Calculated properties

Q: What does r2SCAN give for orthorhombic Ni₂Sr₃ (space group Cmmm)?
A: The Bader partial charge averaged over Sr sites is 0.87 e and the Bader partial charge averaged over Ni sites is -1.22 e.

Task: estimate the r2SCAN result for Ca2PbF8 (space group C2/m).
Answer: r²SCAN bandgap excluding SOC 3.40 eV